Computed values

[r2SCAN+rVV10] bare NiSi (010) substrate (Pnma axes, b < a, c), surface Si atom (bonded to 4 Ni and Si, and to Si of the adsorbate; 0.1 Å above the adsorbate-free surface's top heavy atom) beside intact adsorbed SiMeCl3, adsorbed at an areal density of 0.89/nm² (remark: the thin slab distorts; the surface is metastable, as it has a lower form; at best metastable, as a reacted form is lower): shortest bond length Si-Ni = 2.28 Å, longest bond length Si-Ni = 2.46 Å, bond length Si-Si = 2.48 Å, bond length Si-Si (to the adsorbate) = 2.39 Å